Relaxed structures from a DFT study of O on As's site at the Ga core of the perfect 60° dislocation in GaAs (F-43m)

They can include metastable forms and reference structures, such as a clean host or a free molecule. Learned potentials proposed many of the starting structures, and made any amorphous part.

The defect in the dipole's cell (As287Ga288O, charge -1), relaxed in r2SCAN:
576
Lattice="18.9511 -19.7375 -0.8986 22.6495 19.7375 0.508 0 0 16.0337" pbc="T T T"
As 23.01 -3.711 0.019
Ga 18.337 -2.878 0.002
Ga 25.31 -2.88 0.034
Ga 23.186 -6.17 0.147
As 16.101 -3.756 0.088
As 20.648 -16.857 0.208
Ga 23.026 -16.022 0.207
As 23.192 -13.553 0.236
As 25.611 -10.263 0.235
Ga 20.928 -9.45 0.222
As 20.877 -6.99 0.164
As 27.97 -6.896 0.223
Ga 16.267 -6.197 0.225
Ga 16.113 -16.036 0.261
As 16.27 -13.583 0.323
Ga 25.555 -12.757 0.255
Ga 18.576 -12.741 0.263
As 18.622 -10.285 0.265
Ga 27.956 -9.423 0.28
Ga 30.31 -5.972 0.306
As 30.368 -3.409 0.257
Ga 14.064 -9.49 0.385
As 14.012 -7.067 0.39
Ga 11.647 -3.026 0.415
As 11.14 -0.651 0.386
As 11.781 -10.305 0.509
Ga 32.905 -2.745 0.534
Ga 9.476 -6.38 0.62
As 7.165 -7.064 0.724
As 9.474 -3.996 0.746
As 40.442 -0.433 0.659
As 33.541 -0.335 0.748
Ga 35.942 0.437 0.682
As 36.451 2.863 0.829
Ga 5.174 -2.858 0.88
Ga 1.208 0.444 1.047
Ga 32.11 3.942 1.017
Ga 34.434 7.025 0.96
As 5.713 -0.442 1.075
Ga 8.135 0.331 1.071
As 8.821 2.744 1.14
As 32.122 6.335 1.057
As 29.88 3.08 1.159
Ga 27.566 7.049 1.232
Ga 29.816 10.263 1.159
Ga 11.355 3.455 1.275
Ga 25.485 3.663 1.342
As 11.314 6.008 1.257
As 25.331 6.131 1.317
Ga 13.646 6.934 1.337
As 13.656 9.458 1.288
As 27.526 9.474 1.252
Ga 22.975 10.281 1.347
Ga 25.334 13.589 1.343
As 18.402 6.155 1.407
Ga 20.707 6.986 1.398
As 20.67 9.446 1.377
Ga 16.001 10.279 1.356
As 23.031 12.737 1.382
As 16.067 12.765 1.366
Ga 18.426 13.562 1.403
As 25.508 16.04 1.423
As 14.447 -0.542 1.549
As 16.249 2.838 1.466
As 23.225 2.85 1.477
Ga 18.549 3.69 1.487
As 18.631 16.023 1.463
Ga 21.002 16.869 1.47
As 21.401 -0.438 1.726
Ga 16.674 0.39 1.669
Ga 23.673 0.417 1.694
As 28.314 -0.387 1.852
As 19.521 -3.713 2.028
Ga 21.796 -2.879 1.992
As 26.617 -3.655 2.074
Ga 14.934 -2.928 2.075
Ga 30.31 0.88 2.09
Ga 19.534 -16.023 2.219
Ga 22.038 -12.733 2.241
As 22.092 -10.267 2.229
Ga 24.423 -9.451 2.231
As 17.423 -7.013 2.228
As 24.391 -6.976 2.168
Ga 19.702 -6.169 2.161
Ga 26.717 -6.13 2.204
Ga 28.978 -2.782 2.201
As 17.197 -16.881 2.252
As 19.707 -13.564 2.26
Ga 15.18 -12.732 2.344
As 29.12 -10.307 2.304
Ga 17.484 -9.459 2.276
As 31.481 -6.875 2.34
As 15.2 -10.297 2.374
Ga 12.873 -6.269 2.412
As 12.753 -3.856 2.399
Ga 10.641 -9.528 2.537
Ga 33.863 -6.123 2.473
As 34.039 -3.648 2.535
As 10.617 -7.129 2.598
Ga 36.468 -2.865 2.579
As 37.001 -0.437 2.675
Ga 39.37 0.42 2.674
Ga 6.079 -6.214 2.753
Ga 8.466 -3.098 2.793
Ga 32.603 0.715 2.786
As 6.164 -3.781 2.857
Ga 35.462 3.782 2.862
As 35.539 6.205 2.942
As 2.279 -0.414 3.046
As 33.172 3.078 2.982
As 9.051 -0.73 3.097
Ga 4.655 0.438 3.078
As 5.205 2.866 3.107
Ga 7.652 3.623 3.14
Ga 30.994 7.108 3.086
As 30.967 9.509 3.144
Ga 28.763 3.904 3.172
As 7.76 6.117 3.166
As 28.714 6.311 3.232
Ga 10.138 6.899 3.242
As 12.668 2.708 3.315
Ga 24.171 6.985 3.324
As 24.12 9.44 3.332
Ga 12.488 10.333 3.276
Ga 26.398 10.299 3.271
As 26.43 12.735 3.326
Ga 13.148 0.239 3.432
As 26.598 2.905 3.395
Ga 14.983 3.643 3.428
As 14.874 6.129 3.363
As 21.885 6.158 3.398
Ga 17.201 6.972 3.398
As 17.179 9.448 3.367
Ga 19.506 10.269 3.381
As 19.575 12.732 3.403
Ga 21.902 13.571 3.393
Ga 24.438 16.891 3.443
As 19.769 2.859 3.507
Ga 22.044 3.703 3.468
As 22.103 16.027 3.463
As 17.911 -0.441 3.713
Ga 20.175 0.415 3.691
Ga 27.033 0.499 3.746
As 24.816 -0.435 3.77
As 23.017 -3.709 4.023
Ga 18.336 -2.876 4.009
Ga 25.323 -2.872 4.026
As 16.102 -3.752 4.097
As 20.644 -16.859 4.216
Ga 23.023 -16.025 4.216
As 23.187 -13.558 4.245
As 25.605 -10.274 4.244
Ga 20.927 -9.452 4.232
As 20.874 -6.991 4.174
As 27.96 -6.918 4.23
Ga 16.27 -6.193 4.233
Ga 23.181 -6.172 4.156
As 30.358 -3.443 4.25
Ga 16.126 -16.034 4.275
As 16.278 -13.58 4.334
Ga 25.551 -12.765 4.265
Ga 18.58 -12.74 4.274
As 18.624 -10.284 4.275
Ga 27.951 -9.435 4.292
Ga 30.304 -5.987 4.323
Ga 14.071 -9.482 4.394
As 14.015 -7.06 4.398
Ga 11.649 -3.02 4.425
As 11.141 -0.646 4.395
As 11.787 -10.293 4.519
Ga 32.896 -2.736 4.53
Ga 9.479 -6.372 4.63
As 7.167 -7.052 4.734
As 40.443 -0.435 4.671
As 33.552 -0.323 4.741
Ga 35.947 0.439 4.689
As 9.476 -3.99 4.756
As 36.471 2.866 4.842
Ga 5.175 -2.859 4.887
Ga 32.132 3.965 5.014
Ga 34.444 7.038 4.968
As 5.713 -0.442 5.083
Ga 8.137 0.331 5.079
Ga 1.208 0.443 5.057
As 8.821 2.744 5.148
As 32.13 6.355 5.068
As 29.893 3.115 5.163
Ga 27.559 7.085 5.248
Ga 29.818 10.278 5.171
Ga 11.355 3.455 5.284
As 11.313 6.009 5.267
As 25.309 6.199 5.341
Ga 13.647 6.934 5.347
As 13.656 9.455 5.301
As 27.524 9.501 5.266
Ga 22.974 10.286 5.34
Ga 25.337 13.586 5.349
Ga 25.433 3.757 5.374
As 18.402 6.157 5.412
Ga 20.707 6.987 5.397
As 20.67 9.448 5.381
Ga 16.002 10.274 5.368
As 23.031 12.741 5.383
As 16.069 12.758 5.38
Ga 18.428 13.558 5.413
As 25.509 16.038 5.431
As 16.249 2.841 5.472
As 23.202 2.868 5.492
Ga 18.549 3.691 5.486
As 18.634 16.02 5.476
Ga 21.004 16.866 5.481
As 14.451 -0.541 5.555
As 21.354 -0.439 5.749
Ga 16.679 0.393 5.671
Ga 23.601 0.43 5.718
As 28.286 -0.352 5.78
As 19.52 -3.715 6.035
Ga 21.794 -2.878 5.994
Ga 30.301 0.882 6.001
As 26.607 -3.65 6.077
Ga 14.936 -2.926 6.085
Ga 19.537 -16.023 6.231
As 22.092 -10.267 6.239
Ga 24.422 -9.451 6.239
As 17.422 -7.013 6.238
As 24.389 -6.975 6.175
Ga 19.699 -6.17 6.17
Ga 26.715 -6.131 6.207
Ga 28.953 -2.759 6.171
As 17.203 -16.881 6.267
As 19.709 -13.563 6.271
Ga 22.038 -12.733 6.251
As 29.119 -10.311 6.314
Ga 17.484 -9.46 6.285
Ga 15.18 -12.733 6.353
As 15.2 -10.298 6.383
As 31.48 -6.879 6.354
Ga 12.875 -6.265 6.421
As 12.755 -3.853 6.409
Ga 10.644 -9.523 6.547
Ga 33.86 -6.119 6.48
As 34.032 -3.642 6.535
As 10.619 -7.125 6.607
Ga 36.464 -2.863 6.588
As 37.003 -0.436 6.683
Ga 39.372 0.42 6.685
Ga 6.08 -6.209 6.766
Ga 8.466 -3.096 6.803
Ga 32.578 0.713 6.765
As 6.164 -3.778 6.867
Ga 35.461 3.78 6.865
As 35.539 6.204 6.949
As 33.169 3.074 6.981
As 9.053 -0.728 7.107
As 2.279 -0.415 7.056
Ga 4.655 0.436 7.087
As 5.204 2.864 7.116
Ga 7.651 3.622 7.149
Ga 30.997 7.117 7.095
Ga 28.759 3.926 7.165
As 7.759 6.114 7.175
As 28.713 6.329 7.238
As 30.969 9.518 7.154
As 12.67 2.71 7.324
Ga 10.138 6.898 7.252
Ga 24.141 7.045 7.329
As 24.108 9.483 7.342
Ga 12.487 10.332 7.291
Ga 26.399 10.308 7.29
As 26.431 12.743 7.34
Ga 13.152 0.241 7.44
As 26.585 2.945 7.383
Ga 14.985 3.646 7.438
As 14.874 6.134 7.376
As 21.873 6.172 7.407
Ga 17.204 6.971 7.409
As 17.18 9.447 7.38
Ga 19.509 10.267 7.39
As 19.575 12.731 7.414
Ga 21.905 13.564 7.404
As 19.75 2.863 7.518
Ga 22.015 3.717 7.47
As 22.104 16.022 7.474
Ga 24.438 16.889 7.452
As 17.892 -0.445 7.728
Ga 20.145 0.419 7.707
Ga 27.022 0.529 7.68
As 24.807 -0.421 7.767
As 23.015 -3.704 8.03
Ga 18.339 -2.878 8.019
Ga 25.317 -2.861 8.028
As 16.104 -3.754 8.107
As 20.646 -16.859 8.227
Ga 23.025 -16.024 8.226
Ga 20.927 -9.451 8.242
As 20.875 -6.989 8.183
As 27.96 -6.91 8.236
Ga 16.27 -6.195 8.244
Ga 23.182 -6.168 8.163
As 30.343 -3.412 8.244
Ga 16.121 -16.035 8.284
As 16.274 -13.582 8.344
As 23.189 -13.557 8.255
Ga 25.553 -12.762 8.274
Ga 18.578 -12.74 8.284
As 18.623 -10.284 8.285
As 25.607 -10.271 8.253
Ga 27.951 -9.429 8.299
Ga 30.299 -5.966 8.327
Ga 14.07 -9.485 8.403
As 14.015 -7.062 8.408
Ga 11.649 -3.021 8.435
As 11.144 -0.645 8.404
As 11.786 -10.296 8.528
Ga 32.889 -2.736 8.53
Ga 9.479 -6.374 8.641
As 7.167 -7.055 8.746
As 40.44 -0.435 8.683
As 33.539 -0.325 8.723
Ga 35.938 0.439 8.692
As 9.476 -3.991 8.765
Ga 5.175 -2.857 8.898
As 36.463 2.864 8.851
Ga 32.133 3.962 9.012
Ga 34.441 7.035 8.974
As 5.715 -0.441 9.092
Ga 8.139 0.332 9.089
Ga 1.206 0.442 9.068
As 32.128 6.353 9.076
As 8.822 2.746 9.157
As 29.888 3.126 9.156
Ga 29.82 10.275 9.185
Ga 11.357 3.457 9.294
Ga 25.381 3.843 9.311
As 11.314 6.011 9.277
As 25.289 6.26 9.331
Ga 27.566 7.077 9.264
As 13.653 9.468 9.319
As 27.527 9.496 9.282
As 18.402 6.157 9.426
Ga 13.646 6.941 9.361
Ga 20.705 6.99 9.413
As 20.669 9.449 9.395
Ga 16.002 10.28 9.379
Ga 22.973 10.285 9.368
As 23.032 12.74 9.401
As 16.065 12.766 9.39
Ga 18.426 13.561 9.424
Ga 25.336 13.59 9.362
As 25.509 16.041 9.442
As 16.248 2.839 9.485
As 23.185 2.884 9.49
Ga 18.547 3.692 9.505
As 18.629 16.023 9.487
Ga 21.002 16.866 9.491
As 14.446 -0.544 9.569
Ga 16.672 0.391 9.689
Ga 23.577 0.447 9.7
As 21.341 -0.439 9.759
As 28.289 -0.343 9.752
As 19.526 -3.713 10.047
Ga 21.804 -2.877 10.008
Ga 30.294 0.915 10.023
As 26.608 -3.642 10.079
Ga 14.933 -2.93 10.094
Ga 19.535 -16.022 10.24
As 22.094 -10.264 10.248
Ga 24.425 -9.445 10.246
As 17.423 -7.015 10.248
As 24.392 -6.968 10.184
Ga 19.703 -6.168 10.181
Ga 26.717 -6.123 10.213
Ga 28.95 -2.759 10.195
As 17.198 -16.881 10.276
As 19.709 -13.562 10.28
Ga 22.039 -12.731 10.26
As 29.119 -10.297 10.325
Ga 17.482 -9.462 10.296
Ga 15.173 -12.737 10.363
As 15.196 -10.302 10.393
As 31.466 -6.829 10.377
Ga 12.871 -6.272 10.431
As 12.752 -3.858 10.418
Ga 33.856 -6.104 10.49
As 34.019 -3.627 10.547
Ga 10.64 -9.533 10.557
As 10.616 -7.134 10.618
Ga 36.456 -2.858 10.598
As 36.983 -0.431 10.696
Ga 39.361 0.421 10.696
Ga 32.581 0.701 10.747
Ga 6.078 -6.211 10.775
Ga 8.465 -3.097 10.812
As 6.163 -3.779 10.876
Ga 35.449 3.775 10.874
As 33.157 3.056 10.981
As 35.529 6.197 10.958
As 9.052 -0.73 11.116
As 2.281 -0.414 11.065
Ga 4.657 0.438 11.095
As 5.207 2.867 11.126
Ga 30.995 7.1 11.11
Ga 26.75 0.736 11.228
Ga 7.654 3.626 11.159
Ga 28.791 3.892 11.193
As 7.762 6.12 11.185
As 30.967 9.502 11.167
As 12.669 2.708 11.334
As 26.53 3.1 11.332
As 28.716 6.304 11.259
Ga 10.14 6.905 11.262
Ga 26.397 10.306 11.301
Ga 12.48 10.361 11.306
As 26.429 12.741 11.35
Ga 14.983 3.643 11.449
As 14.876 6.13 11.383
As 21.876 6.169 11.424
Ga 17.202 6.972 11.42
Ga 24.155 7.011 11.377
As 17.181 9.448 11.388
As 24.114 9.459 11.367
Ga 19.508 10.268 11.402
As 19.576 12.731 11.422
Ga 21.904 13.567 11.416
Ga 13.147 0.238 11.451
As 19.759 2.861 11.534
Ga 22.026 3.718 11.493
As 22.105 16.024 11.483
Ga 24.438 16.891 11.462
As 17.897 -0.446 11.741
Ga 20.154 0.418 11.734
As 24.78 -0.426 11.794
As 23.039 -3.685 12.046
Ga 18.334 -2.882 12.028
Ga 25.356 -2.853 12.045
As 16.099 -3.762 12.115
As 20.649 -16.857 12.234
Ga 23.027 -16.021 12.234
As 20.886 -6.98 12.193
As 27.967 -6.884 12.245
Ga 23.196 -6.152 12.175
Ga 16.118 -16.033 12.294
As 23.193 -13.552 12.262
Ga 25.556 -12.755 12.284
Ga 18.579 -12.737 12.292
As 18.627 -10.281 12.294
As 25.612 -10.259 12.261
Ga 20.933 -9.443 12.251
Ga 27.956 -9.416 12.312
Ga 16.26 -6.206 12.252
As 30.305 -3.273 12.321
As 16.274 -13.581 12.352
Ga 14.047 -9.511 12.412
As 14.004 -7.082 12.416
Ga 30.285 -5.902 12.364
Ga 11.647 -3.024 12.443
As 11.141 -0.649 12.415
As 11.761 -10.342 12.536
Ga 32.876 -2.711 12.544
Ga 9.477 -6.377 12.648
As 40.442 -0.435 12.687
As 33.508 -0.305 12.74
Ga 35.923 0.449 12.709
As 7.165 -7.058 12.753
As 9.474 -3.994 12.773
Ga 5.174 -2.857 12.906
As 36.455 2.867 12.86
Ga 32.018 3.814 13.012
Ga 34.393 6.975 12.984
As 5.715 -0.441 13.101
Ga 8.138 0.332 13.097
Ga 1.208 0.444 13.074
As 32.077 6.238 13.08
As 8.822 2.745 13.166
As 29.789 2.827 13.165
Ga 29.816 10.271 13.191
Ga 11.355 3.455 13.301
As 11.315 6.01 13.284
Ga 27.564 7.071 13.277
As 13.657 9.462 13.315
As 27.523 9.489 13.288
Ga 25.439 3.726 13.445
As 18.402 6.155 13.436
As 25.317 6.178 13.374
Ga 13.647 6.937 13.364
Ga 20.705 6.987 13.429
As 20.67 9.447 13.405
Ga 16.003 10.281 13.384
Ga 22.974 10.283 13.379
As 23.031 12.738 13.41
As 16.067 12.767 13.393
Ga 18.427 13.562 13.43
Ga 25.335 13.589 13.371
As 25.508 16.04 13.45
As 16.25 2.837 13.493
As 23.198 2.875 13.518
Ga 18.549 3.691 13.517
As 18.63 16.023 13.491
Ga 21.002 16.867 13.498
As 14.446 -0.546 13.576
Ga 16.672 0.389 13.698
As 21.371 -0.438 13.777
Ga 23.616 0.452 13.775
Ga 21.799 -2.879 14.018
As 19.522 -3.715 14.052
As 26.663 -3.529 14.113
Ga 14.932 -2.932 14.101
Ga 19.54 -16.017 14.246
As 24.428 -6.924 14.194
Ga 19.698 -6.171 14.187
Ga 26.769 -6.058 14.227
As 17.203 -16.879 14.281
As 19.716 -13.556 14.287
Ga 22.048 -12.719 14.267
As 29.121 -10.303 14.329
As 22.109 -10.247 14.256
Ga 17.475 -9.467 14.301
Ga 24.444 -9.417 14.255
As 17.419 -7.019 14.255
Ga 28.971 -2.517 14.338
Ga 30.133 0.584 14.309
Ga 15.158 -12.751 14.368
As 15.188 -10.312 14.399
As 31.481 -6.859 14.36
Ga 12.869 -6.277 14.436
As 12.752 -3.863 14.424
Ga 33.861 -6.105 14.493
As 34.023 -3.626 14.546
O 28.604 -0.516 14.518
Ga 10.634 -9.542 14.561
As 10.613 -7.141 14.622
Ga 36.459 -2.86 14.602
As 36.992 -0.432 14.696
Ga 39.366 0.422 14.698
Ga 6.077 -6.212 14.782
Ga 8.464 -3.098 14.82
Ga 32.563 0.642 14.806
As 6.162 -3.781 14.884
Ga 35.409 3.743 14.88
As 33.099 3.021 15.002
As 35.512 6.173 14.966
As 9.05 -0.73 15.124
As 2.28 -0.414 15.071
Ga 4.655 0.438 15.103
As 5.207 2.866 15.133
Ga 30.989 7.079 15.102
Ga 7.653 3.624 15.166
Ga 28.779 3.846 15.16
As 7.762 6.118 15.191
As 28.717 6.262 15.246
As 30.963 9.486 15.166
As 12.669 2.707 15.341
Ga 10.139 6.901 15.268
Ga 12.487 10.341 15.299
Ga 26.396 10.303 15.307
As 26.657 2.764 15.371
As 14.875 6.129 15.389
As 21.882 6.163 15.433
Ga 17.201 6.972 15.427
Ga 24.165 7 15.38
As 17.18 9.448 15.394
As 24.116 9.45 15.371
Ga 19.508 10.268 15.409
As 19.575 12.731 15.429
As 26.429 12.739 15.357
Ga 21.903 13.567 15.423
Ga 13.147 0.237 15.459
As 19.762 2.858 15.542
Ga 14.983 3.642 15.455
Ga 22.031 3.709 15.515
As 22.104 16.024 15.49
Ga 24.438 16.891 15.469
As 17.901 -0.445 15.747
Ga 27.244 0.298 15.723
Ga 20.159 0.413 15.738
As 24.917 -0.446 15.751
